DFT results

Task: estimate the HSE06 hybrid DFT result for a defect pair of La-site Ge and the O self-interstitial in hexagonal La2O3 (charge 0, spin 1/2, about C1 symmetry, nucleus: Ge with 4 O at 1.76 to 1.78 Å, part of the defect, 3.1 Å from the atom with the most spin) (remark: this charge is never the stable one; the isotropic part lacks core polarization).
Answer: ⁷³Ge principal hyperfine coupling constant of smallest magnitude 8.76 MHz, germanium-73 hyperfine tensor eigenvalue with the middle absolute value 9.10 MHz and ⁷³Ge principal hyperfine coupling constant (largest in magnitude) 9.48 MHz

Task: estimate the HSE06 hybrid DFT result for a defect pair of Si-site Ge and Si-site vanadium in 4H-SiC (P6_3mc) (4H polytype, charge 0, spin 1/2, on the hexagonal site of Si and the quasi-cubic site of Si, about Cs symmetry, nucleus: Ge with 4 C at 1.95 to 1.97 Å, part of the defect, 3.14 Å from the atom with the most spin) (remark: the isotropic part lacks core polarization).
Answer: ⁷³Ge principal hyperfine coupling constant of smallest magnitude -0.19 MHz, germanium-73 hyperfine tensor eigenvalue with the middle absolute value -0.64 MHz and ⁷³Ge principal hyperfine coupling constant (largest in magnitude) -0.72 MHz

Q: What does HSE06 hybrid DFT give for Si-site Ir in zinc-blende Si0.5Ge0.5 (an ordered alloy, charge 0, spin 1/2, about C3v symmetry, nucleus: Ge with 4 Si at 2.40 Å, 5.99 Å from the atom with the most spin, mean of 3 alike) (remark: the isotropic part lacks core polarization)?
A: The ⁷³Ge principal hyperfine coupling constant of smallest magnitude is -7.46 MHz, the germanium-73 hyperfine tensor eigenvalue with the middle absolute value is -7.63 MHz and the ⁷³Ge principal hyperfine coupling constant (largest in magnitude) is -11.5 MHz.

Q: What does HSE06 hybrid DFT give for a defect pair of Ge-site Sb and a vacant Ge site in rutile GeO2 (charge -2, spin 1/2, about C1 symmetry, nucleus: Ge with 6 O at 1.74 to 1.96 Å, 1.91 Å from the atom with the most spin) (remark: the isotropic part lacks core polarization)?
A: The ⁷³Ge principal hyperfine coupling constant of smallest magnitude is 10.5 MHz, the germanium-73 hyperfine tensor eigenvalue with the middle absolute value is 10.6 MHz and the ⁷³Ge principal hyperfine coupling constant (largest in magnitude) is 11.3 MHz.

Task: estimate the HSE06 hybrid DFT result for a defect pair of a substitutional C impurity and a substitutional S impurity in α-Ge (at the measured lattice, charge +1, spin 1/2, about C3v symmetry, nucleus: Ge with 4 Ge at 2.45 Å, 5.76 Å from the atom with the most spin, mean of 3 alike) (remark: the isotropic part lacks core polarization).
Answer: ⁷³Ge principal hyperfine coupling constant of smallest magnitude -2.58 MHz, germanium-73 hyperfine tensor eigenvalue with the middle absolute value -2.81 MHz and ⁷³Ge principal hyperfine coupling constant (largest in magnitude) -5.39 MHz

Task: estimate the HSE06 hybrid DFT result for Ge on Si's site next to interstitial K in alpha-quartz SiO2 (P3221) (charge 0, spin 1/2, about C1 symmetry, nucleus: Ge with 4 O at 1.83 to 1.90 Å, part of the defect and with the most spin) (remark: this charge is never the stable one; the isotropic part lacks core polarization).
Answer: ⁷³Ge principal hyperfine coupling constant of smallest magnitude -799 MHz, germanium-73 hyperfine tensor eigenvalue with the middle absolute value -802 MHz and ⁷³Ge principal hyperfine coupling constant (largest in magnitude) -841 MHz

Q: What does HSE06 hybrid DFT give for a defect pair of Al-site Be and Al-site Ge in wurtzite AlN (charge +1, spin 1/2, about C1 symmetry, nucleus: Ge with 4 N at 1.87 to 1.88 Å, part of the defect, 3.75 Å from the atom with the most spin) (remark: the isotropic part lacks core polarization)?
A: The ⁷³Ge principal hyperfine coupling constant of smallest magnitude is 0.37 MHz, the germanium-73 hyperfine tensor eigenvalue with the middle absolute value is 0.53 MHz and the ⁷³Ge principal hyperfine coupling constant (largest in magnitude) is 0.57 MHz.